DFT results

When Hg3PbTe4 (space group Pm-3m) is calculated with vdW-DF2, the cell volume per atom is 35.0 Å^3/atom.
We ran rVV10 on C14H4Br10 (space group No. 2) (at 3 GPa) and found that its reciprocal of the direction-averaged inverse hole effective mass is 2.497 m_e.
We ran PBEsol on MnPdP (space group No. 59) (parallel (FM) spin order) and found that its largest atomic spin magnetic moment is 1.806 μ_B, its N(E) within ~0.4 eV of EF is 0.520 states/eV per atom and its spin polarization near the Fermi level is -37.94 %.
When C3H4I2O2 (space group P21/c) (at 0.5 GPa) is calculated with HSE06+D3, the calculated direct gap Eg,dir is 3.876 eV.
When Sr2HfPtO6 (space group No. 12) is calculated with r2SCAN (remark: doubtful), the average electron effective mass is 0.48 m_e.
We ran r2SCAN+SOC on W3Co2Al3 (space group No. 189) and found that its N(E) within ~0.2 eV of EF is 0.580 states/eV per atom.
We ran PBEsol on BaMg2Si2O7 (space group No. 15) and found that its minimum optical phonon frequency ω_min at the Γ point (imaginary modes negative) is 58.46 1/cm, its average high-frequency dielectric constant is 2.943 and its polarization-averaged long-wavelength refractive index is 1.716.
When Na2CdSnSSe3 (space group No. 8) is calculated with HSE06, the average electron effective mass is 0.23 m_e.
When HgBrI (space group No. 36) (at 4 GPa) is calculated with SG4, the strong-absorption onset (α = 10 μm⁻¹) is 2.078 eV, the R(589 nm) is 33.37 %, the n(589 nm) is 3.653, the 589 nm extinction coefficient is 0.526, the n(193 nm) is 1.965 and the 193 nm extinction coefficient is 1.251.
We ran HSE06 on GeSi5 (space group No. 21) (+1.5% isotropic strain within the (001) plane) and found that its longest Ge bond length in the first coordination shell is 2.408 Å and its ε⊥ (normal to the (001) plane) is -1.099 %.
When SnZnSe2 (space group No. 122) is calculated with HSE06, the calculated direct gap Eg,dir is 1.390 eV.
We ran PBEsol on Ga2Al4N3As3 (space group No. 8) and found that its cell volume per atom is 16.1 Å^3/atom.
When AlB5N5As (space group No. 187) is calculated with rev-vdW-DF2, the reciprocal of the direction-averaged inverse hole effective mass is 0.127 m_e and the optical transition energy (median) is 3.751 eV.
We ran r2SCAN on LaTlSeTe (space group No. 187) (at the lattice parameters of YTlSeTe) and found that its calculated bandgap is 1.28 eV.
We ran vdW-DF on V2Se3 (space group No. 163) and found that its net magnetic moment μ is 0.80 μB per atom.
We ran PBEsol on BeHgC2N4 (space group No. 21) and found that its cell volume per atom is 13.0 Å^3/atom.
We ran PBEsol on K3AuGe4 (space group No. 59) and found that its reciprocal of the direction-averaged inverse hole effective mass is 0.496 m_e.
We ran SevenNet-l3i5 (machine-learned potential) on Na3Sc3Ga2N6 (space group No. 174) (+0.8% isotropic strain within the (0001) plane) and found that its total energy per atom referenced to zero strain is 0.613 meV/atom and its direction-averaged in-plane stress σip (positive for tension) is 0.875 GPa.
We ran HSE06 on KLaZrSnO6 (space group No. 82) and found that its calculated bandgap is 5.59 eV.
When tetragonal double perovskite Sr2FeNbO6 is calculated with optPBE-vdW (remark: not the ground state; doubtful), the ΔHf is -2.77 eV/atom.
We ran PET-OMat-S (machine-learned potential) on Mo3Ir2NiSi3 (space group P3m1) and found that its minimum optical phonon frequency ω_min at the Γ point (imaginary modes negative) is 49.78 1/cm.
We ran r2SCAN on RbIF (space group No. 139) (at the lattice parameters of CsIF) and found that its bulk modulus B is 10 GPa.
When NbSn3S3Se5 (space group No. 156) (at 1 GPa) is calculated with rMGGAC, the N(E) within ~0.4 eV of EF is 0.297 states/eV per atom.
We ran HSE06 on Cu2ZnSnSe2Te2 (space group No. 5) and found that its calculated direct gap Eg,dir is 0.579 eV.